Calculated properties

AgK<sub>2</sub>F<sub>3</sub> (Immm) | vdW-DF3-opt1 | ΔH<sub>f</sub>: -2.25 eV per atom
BiIn<sub>2</sub>LaS<sub>4</sub> (P2/m) | DFT (r2SCAN) | ΔH<sub>f</sub>: -1.03 eV per atom
ScCsS<sub>2</sub> (P6<sub>3</sub>/mmc) | DFT (LDA) | ΔH<sub>f</sub>: -1.89 eV per atom
Au<sub>2</sub>RaCl<sub>6</sub> (Immm) | hybrid DFT (HSE06) | ΔH<sub>f</sub>: -1.05 eV per atom
Au6MgAl (Fm-3m) | r2SCAN+D3(BJ)-ATM+SOC | ΔH<sub>f</sub>: -0.30 eV per atom
AlTiHf<sub>2</sub>C<sub>4</sub> (Pmmm) | SevenNet-l3i5 (machine-learned potential) | ΔH<sub>f</sub>: -0.51 eV per atom
Na2Pb2Se3 (C2/m) | BLYP | ΔH<sub>f</sub>: -0.92 eV per atom
Zn<sub>2</sub>MgMo (P4/mmm) | RPA@r2SCAN | ΔH<sub>f</sub>: 0.10 eV per atom
Cu2CoSiS4 (I-42m) | DFT-PBEsol (remark: not the ground state) | ΔH<sub>f</sub>: -0.43 eV per atom
Al<sub>4</sub>Cu<sub>3</sub>Ru (P4/mmm) | r2SCAN+rVV10 | ΔH<sub>f</sub>: -0.38 eV per atom
W<sub>2</sub>ScB<sub>6</sub> (P6/mmm) | hybrid DFT (HSE06) (remark: doubtful: it includes the strain energy of another functional's geometry) | ΔH<sub>f</sub>: -0.48 eV per atom
Bi<sub>2</sub>Ni<sub>2</sub>LaBa (P-3m1) | optPBE-vdW | ΔH<sub>f</sub>: -0.59 eV per atom
AgLiIn2Se4 (I-4) | rev-vdW-DF2 | ΔH<sub>f</sub>: -0.61 eV per atom
Ga<sub>2</sub>CS (P-4m2) | RPA@r2SCAN | ΔH<sub>f</sub>: -0.31 eV per atom
CoSi<sub>2</sub> (I4/mcm) | PET-OMat-S (machine-learned potential) | ΔH<sub>f</sub>: -0.34 eV per atom [expt.: CoSi2 (Fm-3m): formation enthalpy -24.6 kcal/mol, or -0.356 eV/atom (298 K)]
AlPtCoTi (I-4m2) | DFT-PBEsol | ΔH<sub>f</sub>: -0.79 eV per atom